{"formula": "electron-induced ion-pair dissociation of gaseous FeI(CO)2 into CO⁺ and FeI(CO)⁻", "xc": "B2GP-PLYP-D3(BJ)//ωB97X-D3(BJ)", "remark": "not checked against measurements", "thermochemical threshold energy at 0 K [eV]": 13.54}
{"formula": "hydrogen interstitial impurity at the Σ75 asymmetric boundary in bcc molybdenum ((3 -4 0)/(2 -11 10), 52.2° misorientation)", "case": "stability rank 3 (of 210 sites, from the most stable down) by ML interatomic potential, 0.67 solute atoms per nm² of area", "xc": "PBEsol + Landauer transport", "remark": "the same calculation in r2SCAN missed its lab check on pure metals' clean boundaries", "specific resistance added to the clean boundary's [fΩ m²]": 0.006, "specific resistance [fΩ m²]": 0.912, "mean electron reflection probability (incident from the (3 -4 0) grain) [%]": 52.9, "mean electron reflection probability (incident from the (2 -11 10) grain) [%]": 52.2, "Landauer conductance per area [×10¹⁵ S/m²]": 0.5766}
{"formula": "clean Co(0001)", "case": "bis(cyclopentadienyl)cobalt adsorbed on a full inhibitor layer of acetylacetone (enol) (bound by Hacac → C5H7O2* + ½ H2; 2.7 per nm²), less one molecule per cell,, at a gas pressure of 10 Pa, in a 1.47 nm² simulation cell", "xc": "transition-state theory on optB88-vdW//r²SCAN+rVV10", "remark": "not checked against measurements; with estimated vibrations", "log10 of the equilibrium fractional coverage by the intact molecule, ignoring reactions (250 °C)": -2.0}
{"formula": "S substituting for Ti at the coincidence interface of C54 TiSi2(001) with Ta-terminated WC-type TaN(0001)", "case": "one solute atom per 1.38 nm², matched at 7:19 surface cells, rotated by 4.2°, TaN strained by -1.2% and -1.8%, with a the shortest axis and c the longest", "xc": "DFT-r2SCAN", "remark": "not checked against measurements; an idealized interface, with no sites tried inside the TaN; the host has moments that may be an artifact; the solute relaxes over 1 Å off that site", "segregation energy from a substitutional site in bulk TiSi2 (negative if bound) (most stable site) [eV]": -3.06}
{"formula": "otherwise H-covered Ge(001)-2×1", "case": "reaction Cl* + H* → HCl(g) (recombinative desorption) at the two atoms of one dimer (Ge-Cl and Sn-H), 2.56 nm² cell", "xc": "transition-state theory on RPBE//r²SCAN+rVV10", "remark": "r2SCAN+rVV10 missed its lab check on barriers; the products lie above the transition state", "log10 of the rate constant of crossing the barrier in s⁻¹ (300 °C)": 1.8, "log10 of the rate constant of crossing the barrier in s⁻¹ (400 °C)": 3.5, "log10 of the rate constant of crossing the barrier in s⁻¹ (500 °C)": 4.7}
{"formula": "gas-phase reaction Co(SiCl3)(CO)4 → Co(SiCl3)(CO)3 + CO", "xc": "ωB97M-V//PBE0-D3(BJ)", "remark": "this method missed its lab check; a ground state's spin is unsure", "bond dissociation enthalpy at 298 K [kJ/mol]": 138.3, "Gibbs energy of reaction at 298 K and 1 bar [kJ/mol]": 88, "Gibbs energy of reaction at 500 K and 1 bar [kJ/mol]": 53, "Gibbs energy of reaction at 700 K and 1 bar [kJ/mol]": 19}
{"formula": "the aqueous oxidation of the Si-Ge bond of SiH2(GeH3)-GeH3 (a cluster model of SiGe) by H2O2 with H3O⁺", "case": "3 further explicit waters, etchant at 1 mol/L, its parts already together, one-step oxidation", "xc": "r²SCAN-D4/SMD//B3LYP-D4", "remark": "this method missed its lab check; the change with temperature is unreliable; ωB97M-V's barriers for Ge and SiGe are far above those from measured etch rates", "log10 of the Eyring rate per bond in s⁻¹ (80 °C, 1 mol/L of preassociated etchant)": -2.9}
{"formula": "(0001)-oriented α-Al2O3 with a hydroxylated surface (15.3 bridging OH sites/nm²)", "case": "ordered monolayer of the aminosilane C8H21NSi (O-H* + R-SiMe2(NMe2) → O-SiMe2R* + HNMe2, R = butyl), areal density 2.04 nm⁻², 2-molecule supercell", "xc": "rev-vdW-DF2", "remark": "this kind of calculation missed its lab check; such tilts were far too large", "mean tilt of the tails from the surface normal [degrees]": 50.5}
{"formula": "OH⁺ + RuF2 + 2e⁻ fragmentation channel of gas-phase RuF2(OH) under electron impact", "xc": "B2GP-PLYP-D3(BJ)//ωB97X-D3(BJ)", "remark": "not checked against measurements", "thermochemical threshold energy at 0 K [eV]": 15.33}
{"formula": "HfO2 in the tetragonal P42/nmc phase with 12.5% titanium substitution on the cation sublattice", "case": "cell and ions relaxed to zero stress, single Hf28Ti4O64 SQS cell", "xc": "DFT-PBEsol", "remark": "the same calculation in r2SCAN+rVV10 missed its lab check; the tetragonal cell is distorted, and is tetragonal only on average; the cell is held, and may deform if free; linear only in small fields", "mean static permittivity (at fixed strain)": 48.9, "lowest principal static permittivity (at fixed strain)": 20.1, "middle principal static permittivity (at fixed strain)": 46.1, "highest principal static permittivity (at fixed strain)": 80.4}
{"formula": "wurtzite AlN with Mg on 16.7% of the cation sites and Zr on 16.7% of the cation sites", "case": "(0001) film at -3% biaxial strain, one quasi-random Al32Mg8Zr8N48 cell", "xc": "r²SCAN+rVV10", "remark": "not checked against measurements", "longitudinal sound speed along c at open circuit [km/s]": 9.33}
{"formula": "H_fcc/Ru(0001) at θ_H = 1", "case": "N atom (bonded to 2 C and Hf; N-C 1.45 Å, N-Hf 2.05 Å; one of 2 alike) of intact adsorbed Hf(NMe2)4, θ = 0.99 nm⁻²", "xc": "r²SCAN on r²SCAN+rVV10 geometries", "remark": "partly dissociated, with a bond stretched by over 18%; a bond of the surface opens; the hole is probably overscreened in this small cell; a charge-transfer final state, so the main line may lie higher", "Bader charge of N (with the core hole, counting its charge) [e]": -1.18, "adsorbate's gain of Bader electrons with the core hole (which overstates the charge transfer)": 0.55}
{"formula": "wurtzite GaN with B on 6.25% of the cation sites", "case": "stress-free, one quasi-random Ga45B3N48 cell", "xc": "DFT (LDA)", "remark": "not checked against measurements", "lattice constant a [Å]": 3.113, "lattice constant c [Å]": 5.080}
{"formula": "an O vacancy holding one H in amorphous In-Ga oxide (In:Ga = 1:5)", "case": "Fermi level at the conduction band minimum, against ½O2 and ½H2", "xc": "DFT-HSE06", "remark": "a learned potential made the glass; not checked against measurements; some of its traps are shallow in r2SCAN, and may ionise in a larger cell", "standard deviation over sites of the formation energy (charge -1) [eV]": 0.38}
{"formula": "B4 OZn", "case": "Cu(Zn)–V(O) complex, charge +2, spin 1/2, about Cs symmetry, nucleus: Cu with 3 O at 1.85 to 1.89 Å, part of the defect and with the most spin", "xc": "DFT-HSE06", "remark": "transition-metal guests' couplings missed their lab check; much of the isotropic part may be the PAW potential's error; the orbital term is left out, and may be large", "principal ⁶³Cu hyperfine value (smallest in size) [MHz]": 9.31, "principal ⁶³Cu hyperfine value (middle in size) [MHz]": 41.4, "principal ⁶³Cu hyperfine value (largest in size) [MHz]": -793, "core-polarization part of the isotropic ⁶³Cu hyperfine coupling [MHz]": -222}
{"formula": "amorphous SiO2 with 4.1 OH/nm²", "case": "tricarbonyl(1,3-cyclohexadiene)ruthenium adsorbed, supercell area of 1.45 nm²", "xc": "transition-state theory on optB88-vdW//r²SCAN+rVV10", "remark": "not checked against measurements; one patch of a glass that a learned potential made; the slab has a lower form", "Arrhenius activation energy of molecular desorption (250 °C) [eV]": 1.06, "log10 of the rate constant of molecular desorption in s⁻¹ (150 °C)": 6.4, "log10 of the rate constant of molecular desorption in s⁻¹ (250 °C)": 8.8, "log10 of the rate constant of molecular desorption in s⁻¹ (350 °C)": 10.4, "log10 of the rate constant of molecular desorption in s⁻¹ (450 °C)": 11.6}